| crystal | space group | system | method | remark | result |
|---|---|---|---|---|---|
| t-elemental selenium | - | manganese at a substitutional site, 3.7% Mn-doped | PBEsol+DMFT | - | largest screened d-shell local moment in the paramagnetic phase 3.777 μB; maximum instantaneous local moment of a d shell 3.946 μB |
| YFe$_{4}$As$_{2}$ | P4$_{2}$/mnm | silicon incorporated on the arsenic sublattice, substitution level 1/8 | PBEsol+DMFT | - | largest screened d-shell local moment in the paramagnetic phase 1.481 μB; maximum instantaneous local moment of a d shell 2.237 μB |
| FeAs (iron monoarsenide) | - | (001) slab, ca. 9 Å thick, outermost arsenic exchanged for bismuth | PBEsol+DMFT | - | largest screened d-shell local moment in the paramagnetic phase 1.889 μB; maximum instantaneous local moment of a d shell 2.315 μB |
| Ruddlesden-Popper Sr3Fe2O6 | I4/mmm | (101) surface, 7.5 Å film | PBEsol+DMFT | not the ground state | largest screened d-shell local moment in the paramagnetic phase 4.692 μB; maximum instantaneous local moment of a d shell 4.721 μB |
| Zr$_{2}$Co$_{12}$P$_{7}$ | P-6 | niobium incorporated on the zirconium sublattice (18-fold site), substitution level 1/4 | PBEsol+DMFT | - | largest screened d-shell local moment in the paramagnetic phase 0.448 μB; maximum instantaneous local moment of a d shell 1.749 μB |
| Ni$_{4}$PdAg$_{3}$ | Fmmm | - | PBEsol+DMFT | - | largest screened d-shell local moment in the paramagnetic phase 0.529 μB; maximum instantaneous local moment of a d shell 1.017 μB; QP mass enhancement 3.555 |
| Cr2As | P4/nmm | - | PBEsol+DMFT | - | largest screened d-shell local moment in the paramagnetic phase 1.232 μB; maximum instantaneous local moment of a d shell 2.377 μB; QP mass enhancement 2.243 |
| Cu4MnSe4 | I-42m | neutral Cu interstitial, 36-atom cell | PBEsol+DMFT | - | largest screened d-shell local moment in the paramagnetic phase 3.838 μB; maximum instantaneous local moment of a d shell 3.959 μB |
| Co3Ga | I4/mmm | (100) surface, 5.4 Å film | PBEsol+DMFT | - | largest screened d-shell local moment in the paramagnetic phase 1.617 μB; maximum instantaneous local moment of a d shell 1.859 μB |
| TiCo2Ni3Al4 | P4mm | Ge substituting for Al (site 3 of 4), 1 in 16 | PBEsol+DMFT | - | largest screened d-shell local moment in the paramagnetic phase 0.291 μB; maximum instantaneous local moment of a d shell 1.637 μB |
| Mn$_{2}$Al$_{2}$SiGe | Imma | - | PBEsol+DMFT | - | largest screened d-shell local moment in the paramagnetic phase 1.511 μB; maximum instantaneous local moment of a d shell 2.325 μB; QP mass enhancement 3.373 |
| alpha-TiCr$_{2}$ | - | tantalum incorporated on the titanium sublattice, substitution level 1/8 | PBEsol+DMFT | - | largest screened d-shell local moment in the paramagnetic phase 0.121 μB; maximum instantaneous local moment of a d shell 1.989 μB |
| orthorhombic CaVO3 | Pnma | - | PBEsol+DMFT | - | largest screened d-shell local moment in the paramagnetic phase 0.410 μB; maximum instantaneous local moment of a d shell 1.573 μB |
| Pt4Ni3 | R3 | - | PBEsol+DMFT | - | largest screened d-shell local moment in the paramagnetic phase 0.356 μB; maximum instantaneous local moment of a d shell 1.056 μB |
| SrCuNiP$_{2}$ | I-4m2 | silver incorporated on the nickel sublattice, substitution level 1/5 | PBEsol+DMFT | - | largest screened d-shell local moment in the paramagnetic phase 0.067 μB; maximum instantaneous local moment of a d shell 0.949 μB |
| MnFeSi | P3m1 | - | PBEsol+DMFT | not the ground state | largest screened d-shell local moment in the paramagnetic phase 2.394 μB; maximum instantaneous local moment of a d shell 2.809 μB |
| LaYCo2 | Amm2 | neutral Y-on-La antisite, 28-atom cell | PBEsol+DMFT | - | largest screened d-shell local moment in the paramagnetic phase 0.259 μB; maximum instantaneous local moment of a d shell 1.461 μB |
| Ta$_{3}$FeIr$_{4}$ | Cmmm | - | PBEsol+DMFT | - | largest screened d-shell local moment in the paramagnetic phase 1.649 μB; maximum instantaneous local moment of a d shell 2.222 μB |
| Ti$_{2}$TaMn$_{3}$ | P4/mmm | (110) surface, 6.3 Å slab | PBEsol+DMFT | - | largest screened d-shell local moment in the paramagnetic phase 2.089 μB; maximum instantaneous local moment of a d shell 2.754 μB; QP mass enhancement 2.323 |
| Ni$_{12}$AlAs$_{3}$ | P4/mmm | - | PBEsol+DMFT | - | largest screened d-shell local moment in the paramagnetic phase 0.111 μB; maximum instantaneous local moment of a d shell 1.007 μB |
| CrNi$_{3}$ | P6$_{3}$/mmc | neutral nickel-on-chromium antisite defect, 24-atom supercell | PBEsol+DMFT | - | largest screened d-shell local moment in the paramagnetic phase 2.401 μB; maximum instantaneous local moment of a d shell 3.034 μB |
| K$_{2}$VBr$_{6}$ | - | (111) slab, ≈12-Å-thick layer with the outermost K substituted by Rb, indices in the ordered crystal's lattice basis | PBEsol+DMFT | - | largest screened d-shell local moment in the paramagnetic phase 1.111 μB; maximum instantaneous local moment of a d shell 1.747 μB |
| VSnS$_{4}$ | P2$_{1}$/c | (001) surface, 9.3 Å slab | PBEsol+DMFT | - | largest screened d-shell local moment in the paramagnetic phase 2.331 μB; maximum instantaneous local moment of a d shell 2.670 μB |
| Fe$_{2}$IrCo$_{5}$ | I4/mmm | neutral iron vacancy, 32-atom supercell | PBEsol+DMFT | - | largest screened d-shell local moment in the paramagnetic phase 2.470 μB; maximum instantaneous local moment of a d shell 2.725 μB |
| Co$_{2}$AlSi$_{2}$ | P-3m1 | niobium incorporated on the aluminum sublattice, substitution level 1/6 | PBEsol+DMFT | - | largest screened d-shell local moment in the paramagnetic phase 0.053 μB; maximum instantaneous local moment of a d shell 1.680 μB |
| CrSi | P4/nmm | - | PBEsol+DMFT | - | largest screened d-shell local moment in the paramagnetic phase 0.112 μB; maximum instantaneous local moment of a d shell 1.882 μB; QP mass enhancement 1.218 |
| RhCo2Pt | P4/mmm | - | PBEsol+DMFT | - | largest screened d-shell local moment in the paramagnetic phase 1.160 μB; maximum instantaneous local moment of a d shell 1.787 μB |